Crystal, Space group, System, Method, Remark, Result
W vacancy next to an selenium vacancy in free-standing monolayer 2H-WSe2, -, -, rev-vdW-DF2, such values missed their lab check, transition level above valence band (-1/-2) 1.71 eV; transition level below conduction band (-1/-2) -0.11 eV; transition level relative to the vacuum level (-1/-2) -3.60 eV
"the a fault with a vector of about [0.67 -0.33 0.16], which began as the Al-rich antiphase boundary on (1 1 1) with displacement vector 1/2[1 -1 1] in CsCl-type IrAl", -, -, PBEsol with spin–orbit coupling + Landauer transport, the same calculation in r2SCAN missed its lab check on pure metals' clean boundaries; it slid to another displacement vector as it relaxed; may not be converged, specific resistance 7.00 fΩ m²; mean electron reflection probability 68.3 %; Landauer conductance per area 0.09757 ×10¹⁵ S/m²
bare Ir(111), -, "C atom (bonded to 3 C and Ru; one of 2 alike) of intact adsorbed Ru(EtCp)2, coverage 0.98 per nm²", r²SCAN on r²SCAN+rVV10 geometries, "partly dissociated, with a bond stretched by over 18%; at best metastable, as a reacted form is lower; the hole is probably overscreened in this small cell; a charge-transfer final state, so the main line may lie higher", "Bader charge of C (with the core hole, counting its charge) -1.20 e; adsorbate's gain of Bader electrons with the core hole (which overstates the charge transfer) 0.59"
"Na–Cs pair (neutral atoms, isolated)", -, "lowest-energy state found, classical scattering from the repulsive branch, as a function of c.m. collision energy", scalar-relativistic ωB97M-V, not checked against measurements, momentum-transfer cross section (at 100 eV) 3.97 Å²; momentum-transfer cross section (at 300 eV) 2.27 Å²; momentum-transfer cross section (at 1000 eV) 1.14 Å²
Σ9 (5 5 11)/(1 1 13)[1-10] asymmetric tilt grain boundary in diamond-cubic Si, -, -, DFT-r2SCAN, a lower structure may exist, "radius of the largest interstitial hole, to the nearest nucleus 2.69 Å"
alpha-aluminum oxide, R-3c, "Si-for-Al substitution (Si_Al), charge 0, spin 1/2, about C3 symmetry, nucleus: O with 3 Al at 1.80 to 1.92 Å, 2.32 Å from the atom with the most spin, mean of 3 alike", DFT-HSE06, this charge is never the stable one, net p spin on the atom (in its PAW sphere) 0.055 electrons
amorphous ternary oxide containing indium and zinc in a mole ratio of 1 to 5, -, "In atom (bonded to 6 O; to 5 O without the defect; 3.56 Å from the defect) at an O vacancy holding two H (charge 0; as two H on metals; the missing O was bonded to 1 In and 3 Zn; nearest metals Zn at 2.0 Å, Zn at 2.1 Å, In at 2.4 Å, Zn at 2.6 Å and Zn at 2.6 Å)", HSE06 on r²SCAN geometries, "such values missed their lab check, which had only other elements; a learned potential made the glass", quadrupole coupling C_Q of ¹¹⁵In 234 MHz
RuAl(110) (clean surface), -, "surface Al atom (bonded to 6 Ru and 3 Al, and to Cl of the adsorbate; level with the adsorbate-free surface's top heavy atom) beside reacted SiMe3Cl (split into C2H6Si (on Ru), CH3 (on Ru) and Cl (on Al and Ru)), adsorption density 1.00 nm⁻²", r²SCAN ΔSCF on r²SCAN+rVV10 geometries, "its lab check passed, but had no case like this; its calibration, in a metal, may not carry over; other products may be lower", "core-level Al 2p3/2 binding energy (from the Fermi level, calibrated to one measured line) 72.24 eV"
"a-Si3N4 (4.3 F nm⁻², 4.3 NH nm⁻²)", -, "etch step (*N)2SiF2 + FNO(g) → (*N)SiF3 + *N(NO) (FNO breaking the Si-N back bond; once the site has reacted with 1 HF), reacting Si: initial d(Si-F) = 1.58, 1.58 Å, d(Si-N) = 1.72, 1.74 Å, 1.72 Å bond broken, 1.16 nm² supercell", r²SCAN+rVV10, "not checked against measurements; one patch of a glass that a learned potential made; one site of one small amorphous model; the surface is metastable, as it has a lower form", "adsorption energy before reaction (negative if bound) -0.48 eV; reaction energy (from the separated reactants to the product, at the best site found) -1.64 eV"
amorphous SiO2 with 4.1 OH/nm², -, "reaction O-[C5H13O2Si]* + MoCl5 → O-MoCl4* + [C5H13O2Si]Cl at a full inhibitor layer of trimethoxy(propyl)silane (bound by Si(nPr)(OMe)3 + H* → SiC5H13O2* + CH4O; 2.8 per nm²), 1.45 nm² supercell, gas pressure 10 Pa", transition-state theory on r²SCAN+rVV10, not checked against measurements; an unconfirmed saddle; one patch of a glass that a learned potential made; the separated products may be too high; the slab has a lower form; with estimated vibrations, "log10 of the net rate per site in s⁻¹, ignoring competing reactions (250 °C) -18.3; log10 of the net rate per site in s⁻¹, ignoring competing reactions (400 °C) -14.4; log10 of the net rate per site in s⁻¹, ignoring competing reactions (550 °C) -11.8"
the gas-phase reaction MoF6 + H2O → MoF5(OH) + HF, -, -, transition-state theory on ωB97M-V//PBE0-D3(BJ), not checked against measurements; the barrier from the reactants' complex may be much higher, log10 of the rate per molecule in s⁻¹ under 100 Pa of the co-reactant (200 °C) -4.4; log10 of the rate per molecule in s⁻¹ under 100 Pa of the co-reactant (300 °C) -3.1; log10 of the rate per molecule in s⁻¹ under 100 Pa of the co-reactant (400 °C) -2.2
O-deficient site (V_O) with added H close to the a-HfO2/a-In2O3 interface, -, "6.5 Å deep in a-In2O3, measured from interface 1", DFT-HSE06, one site in one model, "net spin moment (charge state +1) 0.00 μB; length of the H atom's shortest bond, to In (charge state +1) 2.011 Å; intrinsic atomic orbital (IAO) charge of the H atom (charge state +1) -0.22 e"